DFT results

Q: What does optB88-vdW//rev-vdW-DF2 give for the reaction Mo(CH3C(CH2)(CH3)N)((CH3)3CN)* → Mo((CH3)3CN)* + CH3C(CH2)(CH3)N* on Si-terminated tetragonal MoSi2(112) (remark: this method puts whole depositions too far uphill; the surface itself rearranges)?
A: The reaction energy for separately adsorbed reactants and products is -0.01 eV.

Q: What does PBE0-D3(BJ)//ωB97X-D3(BJ) give for gaseous RuO2Cl2 (name: dichlorodioxoruthenium)?
A: The ΔE_elec(triplet − singlet) is 0.23 eV.

Task: estimate the rev-vdW-DF2 result for an ordered monolayer of the amine C10H6F17N (R-NH2 → RNH2*, R = 1H,1H,2H,2H-perfluorodecyl) on clean alpha-Al2O3 (0001) (Γ = 2.04 molecules nm⁻², 2/cell) (remark: this kind of calculation missed its lab check; such tilts were far too large).
Answer: average chain tilt angle with respect to the surface normal 60.5 °

Task: estimate the harmonic transition-state theory on RPBE//rev-vdW-DF2 result for SiICH2CHCH2* dissociation to SiCH2CHCH2* + I* on Ni-terminated δ-Ni2Si(100) (cell axes ordered b < a < c).
Answer: log10 of the rate constant of the forward reaction in s⁻¹ at 200 °C 11.9, log10 of the rate constant of the forward reaction in s⁻¹ at 300 °C 12.0, log10 of the rate constant of the forward reaction in s⁻¹ at 400 °C 12.1 and log10 of the reverse reaction rate per site in s⁻¹ at unit coverages and 300 °C 6.9

Task: estimate the rev-vdW-DF2 result for Ag in place of one Ir atom 4.4 Å below the Al/Ir-terminated IrAl(110) surface (remark: this method missed its lab check on pure metals).
Answer: substitution energy of Ag for Ir relative to bulk Ag and bulk Ir 2.16 eV

Q: What does PBE0-D3(BJ)//ωB97X-D3(BJ) give for the entrance-channel complex of the gas-phase MoOF4 + Si(OSiH3)3 → MoOF3 + SiF(OSiH3)3 reaction (doublet; second reactant: a molecular model of an E′ centre, which is a threefold Si with an unpaired electron; surface modeled: silica) (remark: not checked against measurements)?
A: The 298 K enthalpy referenced to the isolated reactants is -45.4 kJ mol⁻¹.

Q: What does ωB97M-V//ωB97X-D3(BJ) give for gaseous Ni(EtCp)⁻ (triplet, anion of: (ethylcyclopentadienyl)nickel) (remark: the singlet is spin-contaminated, so the true gap is probably about twice this; a ground state's spin is unsure)?
A: The singlet energy relative to the triplet (without ZPE) is 0.07 eV.

Task: estimate the r2SCAN+rVV10 result for Nb on Pd(100) in pseudomorphic registry (remark: this method missed its lab check on wetting; the slab's magnetism may be an artefact).
Answer: incremental formation energy per atom of layer 1 vs. unstrained bulk metal (negative values indicate wetting) 0.07 eV, energy cost per atom of growing monolayer 2 from strain-free bulk metal -0.36 eV, Δγ = (EML/sub − E_sub − N E_bulk)/A 0.16 J m⁻², per-atom atomization energy of the first adsorbed monolayer, to free atoms and the bare substrate 6.69 eV and energy per atom to bury the first monolayer beneath the top substrate layer -1.23 eV

Task: estimate the HSE06 (partly with r2SCAN force constants) + T-matrix and Boltzmann transport result for a Sn-on-Si substitution (Sn(Si)) in zinc-blende GeSi (F-43m, No. 216) (ordered structure, neutral charge state, defect concentration 1×10²⁰ cm⁻³) (remark: the same calculation in r2SCAN missed its lab check; the real, disordered material conducts heat much less well).
Answer: average phonon-defect scattering rate at 0.5 THz due to the mass difference only 0.015 ns⁻¹, average phonon-defect scattering rate at 1 THz due to the mass difference only 0.30 ns⁻¹, average phonon-defect scattering rate at 1.5 THz due to the mass difference only 2.3 ns⁻¹, average phonon-defect scattering rate at 2 THz due to the mass difference only 17 ns⁻¹, average phonon-defect scattering rate at 3 THz due to the mass difference only 52 ns⁻¹ and average phonon-defect scattering rate at 4 THz due to the mass difference only 25 ns⁻¹

Task: estimate the vdW-DF2 result for SiMe3(OH) adsorbed on bare Rh(111) (molecularly adsorbed at 1.01 per nm²).
Answer: d_min(O_ads-Rh_surf) 2.37 Å

Q: What does rev-vdW-DF2//r2SCAN+rVV10 give for the reaction [C5H7O2]* + MoCl5 → Cl* + [C5H7O2]MoCl4* at a full inhibitor layer of acetylacetone (enol) (bound by Hacac → C5H7O2* + ½ H2; 3.4 per nm²) on bare TiN(100) (1.78 nm² cell) (remark: not checked against measurements; from a constrained structure, not a true saddle; the adsorbed precursor is ionized, so this holds only at about one per cell)?
A: The activation energy Ea referenced to the adsorbed state is 2.41 eV.

Task: estimate the r2SCAN on r2SCAN+rVV10 geometries result for a C atom (in C2H5Zn; bonded to 2 H, C and Zn) of reacted ZnEt2 (split into C2H5Zn (on Al) and C2H5 (on Al)) on adsorbate-free Al (111) facet (coverage 0.91 × 10¹⁴ cm⁻²) (remark: other products may be lower).
Answer: atoms-in-molecules (AIM) charge on C in the ground state -0.30 e, q_Bader(C) with the core hole (hole charge included) -1.12 e and Bader electrons gained by the adsorbate upon core-hole creation (overestimates the charge transfer) 0.79

Task: estimate the transition-state theory on r2SCAN+rVV10 result for the reaction O-H* + Ru(tmm)(CO)3 → O-Ru(CO)3(tmm·H)* (Ru(tmm)(CO)3 = tricarbonyl(trimethylenemethane)ruthenium) at a full inhibitor layer of 3-hexyne (bound by hexyne + H* → C6H11*; 2.7 per nm²) on amorphous MoO3 with 4.1 OH/nm² (model of the native oxide on Mo) (supercell area 1.46 nm², p_gas = 10 Pa) (remark: not checked against measurements; a structure isn't fully relaxed; from a constrained structure, not a true saddle; one patch of a glass that a learned potential made; with estimated vibrations).
Answer: log10 of the attempt frequency for reaction from the adsorbed state in s⁻¹ at 250 °C 13.2 and log10 of the first-order rate constant for reaction of the adsorbed species, in s⁻¹, at 250 °C -5.0

Task: estimate the r2SCAN + T-matrix and Boltzmann transport result for an Al-on-Sn substitution (Al(Sn)) in rutile tin dioxide (P42/mnm, No. 136) (defects of charge -1 at 1×10²⁰ cm⁻³, no scattering by free electrons or holes, mean over crystal directions) (remark: this method missed its lab check on dopants that give free carriers; the defect's scattering is probably a little low).
Answer: κL (300 K, defect IFC perturbation only) 40.3 W m-1 K-1

Task: estimate the HSE06 result for diffusion of the As(N)-Vac(N) complex in β-silicon nitride (P63/m, No. 176) (path: the lowest for long-range travel along one line, charge +1) (remark: not checked against measurements).
Answer: diffusion energy barrier 4.96 eV, migration volume ΔVm = ∂Em/∂P 2.4 Å³, strain derivative of the migration barrier for biaxial strain in the (001) plane (tensile positive) -59 meV/%, min. dE_m/dε over orientations (uniaxial stress ∥ [100], tensile ε > 0) -161 meV/% and upper limit over orientations of the slope of hopping barrier versus tensile strain, uniaxial loading along [100] 77 meV/%

Q: What does rev-vdW-DF2 give for a single Ni-for-Co substitution in the surface plane of CoSi2(110) with mixed Co/Si termination?
A: The perpendicular height of nickel measured from the outermost atoms of the clean surface is 0.02 Å, the displacement Δr of Ni from its nominal lattice site is 0.03 Å, the shortest Ni–Si distance is 2.32 Å, the AIM atomic charge q_Ni is -0.69 e and the max. host atom displacement is 0.08 Å.

Q: What does r2SCAN+rVV10//rev-vdW-DF2 give for the reaction CH3NH* → CH3N* + H* on Si/Ti-terminated C54-TiSi2(131) (axes a < b < c) (remark: not checked against measurements)?
A: The reaction energy for separately adsorbed reactants and products is -0.41 eV.

Q: What does HSE06 (relaxed in HSE06) give for Cl at an interstitial site in amorphous In-Ga oxide (In:Ga = 1:5 at. ratio) (site where it sits as a chloride ion in charge state -1, Cl bonded to In at 2.55 Å and Ga at 2.65 Å, EF at the CBM, relative to ½Cl2) (remark: a learned potential made the glass; not checked against measurements; one site in one model)?
A: The E_f (q = -1) is -0.47 eV.

Q: What does ωB97M-V//ωB97X-D3(BJ) give for gaseous MoMeF5 (name: pentafluoro(methyl)molybdenum) (remark: not checked against measurements)?
A: The IE_v is 11.95 eV, the AIE (cation rearranges) is 8.35 eV, the vertical electron affinity (VEA) is 3.06 eV, the EA (adiabatic) is 3.68 eV and the anion vertical electron detachment energy (VEDE) is 4.27 eV.

Q: What does r2SCAN+rVV10 give for Mo(C6H6)2 adsorption on Si(100)-2×1 with a single H on each atom of every dimer (molecularly adsorbed at 0.85 per nm²) (remark: the gap nearly closes, so it's sensitive to the cell and method)?
A: The deformation energy of the surface is 0.00 eV, the adsorbate preparation energy is 0.00 eV, the interaction energy of the strained adsorbate and surface in the distortion/interaction analysis is -0.57 eV and the nonlocal dispersion component of E_ads is -0.45 eV.

Q: What does ωB97X-D3(BJ) give for gaseous XeF2⁻ (doublet, anion of: xenon difluoride)?
A: The net atomic charge of xenon in the Hirshfeld scheme is 0.16 e, the partial charge per F atom (Hirshfeld) is -0.58 e, the Hirshfeld atomic spin population of xenon is 0.45 and the Hirshfeld spin density on each fluorine atom is 0.28.

Task: estimate the PBEsol + Boltzmann transport with a constant relaxation time result for Ca3Au4 (R-3) (r2SCAN structure) (remark: the same calculation in r2SCAN missed its lab check on Hall coefficients for a constant mean free path).
Answer: weak-field ordinary Hall coefficient at 295 K with the magnetic field along the a axis -2.80 ×10⁻¹⁰ m³/C, initial slope dρ_H/dB of the ordinary Hall resistivity at 295 K for B ∥ c (negative if electron-like) -5.63 ×10⁻¹⁰ m³/C and directional mean of the ordinary Hall coefficient for ωcτ ≪ 1 at 295 K (RH < 0 for electrons) -3.74 ×10⁻¹⁰ m³/C

Task: estimate the r2SCAN on HSE06 geometries result for a La–H defect pair (La(Hf)–H(i)) in monoclinic hafnium oxide (charge +1, spin 1/2, about C1 symmetry, nucleus: Hf with 7 O at 2.00 to 2.32 Å, 2.1 Å from the atom with the most spin) (remark: the isotropic part lacks core polarization).
Answer: ¹⁷⁷Hf Fermi contact hyperfine interaction -19.9 MHz and dipolar ¹⁷⁷Hf hyperfine coupling constant T (A∥ = a_iso + 2T) -1.11 MHz

Q: What does LAK on r2SCAN geometries give for a Ga atom (bonded to 5 O; 2.88 Å from the defect) at interstitial H (charge -1; as a hydroxyl; nearest metals Zn at 2.5 Å, Zn at 2.6 Å, In at 2.6 Å, In at 2.8 Å and Ga at 2.9 Å) in am-InGaZnO4 (remark: such values missed their lab check; a learned potential made the glass; metals trap two of the electrons, and in HSE06 such forms are almost never as stable as charge +1; includes a lasting rearrangement of the glass)?
A: The C_Q(⁷¹Ga) is -25.4 MHz.

Task: estimate the HSE06-D3(BJ)//r2SCAN+rVV10 with a ωB97M-V cluster correction result for the etch step (*O)2SiF2 + H2O(g) → (*O)SiF2(OH) + *OH (H2O breaking the Si-O back bond; once the site has reacted with 1 HF) on α-cristobalite SiO2(101) with a surface F concentration of 4.9 × 10¹⁴ atoms/cm² (simulation box with 1.63 nm² in-plane area) (remark: not checked against measurements).
Answer: adsorption energy E_ads before reaction (negative = exothermic) -0.23 eV and reaction energy from separated reactants to product 0.01 eV

Q: What does PBEsol + Boltzmann transport give for cubic In2RuLi (Fm-3m, No. 225) (remark: the same calculation in r2SCAN missed its lab check)?
A: The phonon-limited electrical resistivity at 295 K is 10.1 μΩ-cm, the phonon-limited electrical resistivity at 373 K is 13.0 μΩ-cm and the phonon-limited electrical resistivity at 673 K is 24.0 μΩ-cm.

Q: What does rev-vdW-DF2 give for a single Mo dopant replacing a host atom 3.7 Å under the Cu(110) surface (remark: this method missed its lab check on pure metals)?
A: The substitution energy of Mo for Cu relative to bulk Mo and bulk Cu is 1.73 eV.

Q: What does DD-RSH-CAM give for W on C's site in C (Fd-3m)?
A: The nearest-neighbour W–C distance, charge state +2 is 1.81 Å, the W displacement from the ideal lattice site, charge state +2 is 0.54 Å, the nearest-neighbour W–C distance, charge state +1 is 1.84 Å, the W displacement from the ideal lattice site, charge state +1 is 0.08 Å, the nearest-neighbour W–C distance, charge state 0 is 1.85 Å and the W displacement from the ideal lattice site, charge state 0 is 0.03 Å.

Q: What does harmonic transition-state theory on rev-vdW-DF2 give for the reaction W(OH)* → W* + OH* on Si-terminated tetragonal WSi2(112) (remark: this method missed its lab check on barriers)?
A: The log10 of the rate constant of the forward reaction in s⁻¹ at 200 °C is -6.6, the log10 of the rate constant of the forward reaction in s⁻¹ at 300 °C is -3.3, the log10 of the rate constant of the forward reaction in s⁻¹ at 400 °C is -0.9 and the log10 of the reverse reaction rate per site in s⁻¹ at unit coverages and 300 °C is 2.7.

Task: estimate the r²SCAN result for an H atom (neighbours Ga at 1.62 Å (which has 3 O), Zn at 1.79 Å (3 O); nearest O at 2.75 and 2.77 Å; H at 1.86 Å) at an O vacancy holding two H (charge +2; as one H on metal and a hydroxyl; the missing O was bonded to 2 Ga and 1 Zn; nearest metals Ga at 1.4 Å, Zn at 1.9 Å, Ga at 2.3 Å, Zn at 3.6 Å and Zn at 3.6 Å) in gallium zinc oxide (amorphous, 1 Ga per 5 Zn) (remark: such values missed their lab check, which had only other elements; a learned potential made the glass; includes a lasting rearrangement of the glass).
Answer: ²H quadrupole coupling C_Q (eQV_zz/h) 0.072 MHz and electric field gradient asymmetry parameter 0.36

Q: What does B2GP-PLYP-D3(BJ)//ωB97X-D3(BJ) give for gaseous NiCp2 (name: bis(cyclopentadienyl)nickel) (remark: spin-contaminated)?
A: The IE_v is 6.96 eV.

Q: What does HSE06 give for an O vacancy in a stack of orthorhombic Hf0.5Zr0.5O2 between W(001) electrodes (2.0 Å from the outermost atomic plane of the electrode at interface 1, coordinated by 2 Hf and 1 W, 7.5×10¹³ cm⁻²) (remark: one site in one model)?
A: The number of electrons the electrode gains from the defect, from Bader analysis is 0.81.